DFT results

Compound  Symmetry  Method  Volume [Å³ per atom]
Ca<sub>2</sub>Cu<sub>2</sub>Ga  C2/m, No. 12  HSE12s  22